Calculated properties

At the HSE06 hybrid DFT level, Ca4N2Se (Cmcm) (at 5 GPa) shows a cell volume per atom of 19 Å3/atom.

According to r2SCAN+D3(BJ), ZrPt3S8 (P-3m1) has a hole effective mass (harmonic mean over directions) of 1.496 mₑ.

At the HSE06 hybrid DFT level, Hf2BAs (Cmcm) shows a lowest zone-center optical phonon frequency (negative if imaginary) of 65.25 1/cm.

At the DFT-LDA level, PtMoO4 (P2/c) shows a D(E) averaged from about 0.4 eV below to about 0.4 eV above EF of 0.406 states/eV per atom.